{"compound": "Cs2GeCl4Br2", "space_group": "I4/mmm", "method": "AM05", "Voigt–Reuss–Hill shear modulus [GPa]": 5.75, "VRH Young's modulus [GPa]": 14.49, "elastic stiffness c11 [GPa]": 20.01, "elastic stiffness c12 [GPa]": 5.21, "elastic stiffness c13 [GPa]": 6.70}